As measured, Cr2AlC (P63/mmc) has a band gap of 0 eV (MAX phase, a metal, no gap). r²SCAN gives MAX-phase chromium aluminum carbide a theoretical band gap E_g of 0.0 eV.
r2SCAN+rVV10 gives Ga₃Se [R3̄m, No. 166] a theoretical band gap E_g of 0.0 eV.
GW (G0W0@HSE06) predicts that PbBa₃Cl₈ [Pm, No. 6] has a theoretical band gap E_g of 6.5 eV.
Experimentally, LiInS2 (Pna21) has a band gap of 3.57 eV (orthorhombic). DD-RSH-CAM with spin-orbit coupling gives LiInS2 [Pna21] a theoretical band gap E_g of 4.1 eV.
HSE gives SnNi₄Sb₁₂ [Im3̄, No. 204] a theoretical band gap E_g of 0.0 eV.
HSE gives AlGaInSb₃ [Imm2, No. 44] a theoretical band gap E_g of 0.9 eV.
r²SCAN predicts that Ga₂Co₃CrV₂ [Pn3̄m, No. 224] has a theoretical band gap E_g of 0.0 eV.
GW (G0W0@r2SCAN) predicts that AlMg₂AgTe₄ [I4̄2m, No. 121] has a theoretical band gap E_g of 3.2 eV.
In the lab, ZnGa2Te4 (I-4) shows a band gap of 1.35 eV (defect chalcopyrite, 298 K). HSE predicts that defect chalcopyrite zinc gallium telluride has a theoretical band gap E_g of 1.8 eV.
HSE gives CdMg₂O₃ [P3̄m1, No. 164] a theoretical band gap E_g of 3.6 eV.
HSE gives LiBrO₄·3H₂O [P6₃mc, No. 186] a theoretical band gap E_g of 5.6 eV.
HSE predicts that TiMnSm₂O₆ [P2₁/c, No. 14] (remark: 4f levels left out) has a theoretical band gap E_g of 2.9 eV.